First-principles data

overlayer of atomic chlorine on the Sc/Si-terminated (010) surface of ScSi (lattice parameters c < a < b), 1.16 nm² cell; rev-vdW-DF2 (remark: the surface itself rearranges; the program warned about an electronic state); work function (8.6 per nm²): 5.96 eV; mean Bader charge per adsorbate (8.6 per nm²): -0.64 e; work function (10.3 per nm²): 5.87 eV; mean Bader charge per adsorbate (10.3 per nm²): -0.62 e
adlayer of MeCp on Hf/N-terminated HfN(100), 1.03 nm² cell; rev-vdW-DF2 (remark: the program warned about an electronic state); work function (2.9 per nm²): 3.48 eV; mean Bader charge per adsorbate (2.9 per nm²): -0.65 e; work function (3.9 per nm²): 3.81 eV; mean Bader charge per adsorbate (3.9 per nm²): -0.62 e
pseudomorphic Os on clean ZrN(100), 3 monolayers; r²SCAN+rVV10; work function: 4.43 eV; shortest distance from the first layer to substrate N: 2.09 Å; Bader charge per atom of the first layer: -0.28 e; magnitude of the top layer's Hirshfeld spin moment per atom: 0.11 μB; top layer's d-band centre relative to the Fermi level: -1.79 eV
CoSi2 [Fm-3m], freestanding 1.13 nm (110) film, 6 atomic layers, with 5 F atoms/nm² adsorbed in an ordered layer on the top face; r²SCAN (remark: this method missed its lab check on elements' work functions); work function (mean of the top and bottom faces): 5.26 eV
coherent epitaxial Rh film on Mo(110), 1 monolayer; r²SCAN+rVV10; work function: 4.41 eV; shortest distance from the first layer to substrate Mo: 2.59 Å; Bader charge per atom of the first layer: -0.40 e; magnitude of the top layer's Hirshfeld spin moment per atom: 0.00 μB; top layer's d-band centre relative to the Fermi level: -1.86 eV
CoAl [Pm-3m], freestanding 1.2 nm (110) film, 6 atomic layers, with 8.9 H atoms/nm² adsorbed in an ordered layer on the top face; r²SCAN on rescaled PBEsol geometries (remark: this method missed its lab check on elements' work functions); work function (mean of the top and bottom faces): 4.78 eV
an adlayer of Me-amd on Ni(111), 1.32 nm² cell, Me-amd: N,N'-dimethylacetamidinate; rev-vdW-DF2; work function (0.8 per nm²): 4.16 eV; mean Bader charge per adsorbate (0.8 per nm²): -0.35 e; work function (1.5 per nm²): 3.45 eV; mean Bader charge per adsorbate (1.5 per nm²): -0.42 e; work function (2.3 per nm²): 2.97 eV; mean Bader charge per adsorbate (2.3 per nm²): -0.47 e
coherent epitaxial Al film on Rh(110), 1 monolayer; r²SCAN+rVV10 (remark: the slab's magnetism may be an artefact); work function: 3.97 eV; shortest distance from the first layer to substrate Rh: 2.49 Å; Bader charge per atom of the first layer: 1.64 e; magnitude of the top layer's Hirshfeld spin moment per atom: 0.00 μB
one Cr adatom on free-standing graphene with an alternating N,O rim-substituted divacancy (4 substituted sites), where it lands, in a periodic sheet of 70 atoms; r²SCAN+rVV10; work function (on the atom's side): 3.64 eV
lone niobium adatom on suspended monolayer graphene with a subnanometre one-ring pore (six C atoms removed) whose 6 edge atoms are each capped by one fluorine atom, where it lands, in a periodic sheet of 72 atoms; r²SCAN+rVV10; work function (on the atom's side): 3.71 eV
adlayer of NH3 on the Si-terminated (110) surface of Mo5Si3, 1.01 nm² cell; rev-vdW-DF2; work function (4.0 per nm²): 2.61 eV; mean Bader charge per adsorbate (4.0 per nm²): -0.02 e; work function (5.0 per nm²): 2.26 eV; mean Bader charge per adsorbate (5.0 per nm²): -0.06 e
NiAl [Pm-3m], freestanding 1.49-nm-diameter nanowire oriented along the [111] direction, 74 atoms per repeat, as Al37Ni37; RPBE on rescaled r²SCAN geometries (remark: this method missed its lab check on elements' work functions); work function: 4.56 eV
an adlayer of atomic Br on Si-terminated tetragonal MoSi2(112), 1.24 nm² cell; rev-vdW-DF2 (remark: the surface itself rearranges); work function (6.5 per nm²): 5.46 eV; mean Bader charge per adsorbate (6.5 per nm²): -0.58 e; work function (8.1 per nm²): 5.26 eV; mean Bader charge per adsorbate (8.1 per nm²): -0.56 e; work function (9.7 per nm²): 5.40 eV; mean Bader charge per adsorbate (9.7 per nm²): -0.55 e
coherent epitaxial Fe film on Pt(110), 3 monolayers; r²SCAN+rVV10 (remark: the slab's magnetism may be an artefact); work function: 4.10 eV; shortest distance from the first layer to substrate Pt: 2.61 Å; Bader charge per atom of the first layer: 0.54 e; magnitude of the top layer's Hirshfeld spin moment per atom: 3.18 μB; top layer's d-band centre relative to the Fermi level: -1.32 eV
RuAl [Pm-3m], freestanding 0.78 nm (111) film, 9 atomic layers, both faces Al-terminated, with 6.5 H atoms/nm² adsorbed in an ordered layer on the top face; RPBE on rescaled r²SCAN geometries (remark: this method missed its lab check on elements' work functions); work function (mean of the top and bottom faces): 4.53 eV
initially bare Ir(111), after adsorbing 15.7 N per nm², 0.76 nm² cell; rev-vdW-DF2//r²SCAN+rVV10 (remark: a rebuilt layer, which a real surface needn't reach; r2SCAN+rVV10 missed its lab check on level shifts); work function: 6.04 eV; change in work function from the unmodified surface: 0.27 eV